{"formula": "Si-O bond-breaking step in wet etching of SiO2 (modeled by the Si(OH)2F-OSi(OH)3 cluster) by liquid water", "case": "neat H₂O, associative path, 4 added explicit H₂O", "xc": "ωB97M-V/C-PCM//B3LYP-D4", "remark": "this method missed its lab check", "Gibbs energy barrier at 25 °C (largest rise from the reactants or any minimum reached first) [kJ/mol]": 56.9, "log10 of the Eyring rate per bond in s⁻¹ (25 °C, in pure water)": 2.8}
{"formula": "diamond cubic elemental silicon", "case": "substitutional Sn impurity neighboring a F interstitial, total magnetization (μB): 1 for q = 0, 0 for q = -1, metastable minimum for q = 0", "xc": "DD-r2SCAN", "remark": "one charge is never the lowest (negative U)", "mass-weighted displacement ΔQ between the charge states (0/-1) [amu^½ Å]": 1.48, "largest displacement of an atom between the charge states (0/-1) [Å]": 0.10}